BaYMn4P4 (barium yttrium manganese phosphide) (P4/mmm) / r2SCAN meta-GGA / calculated bandgap energy 0.0 eV
As2S2Se (R3m), -1% biaxial strain in the (0001) plane / r2SCAN+D3(BJ) / calculated bandgap energy 0.9 eV; vs measured: unstrained As2S2Se (amorphous): optical gap 1.79 eV (298 K, photon energy where absorption coefficient is about 8 cm-1, optical transmission)